Computed values

* RuIrCo in P3m1: r2SCAN density of states within about 0.2 eV of the Fermi level 0.815 states/eV per atom, spin polarisation near the Fermi level -13.94 %, largest spin moment on one atom 2.033 μB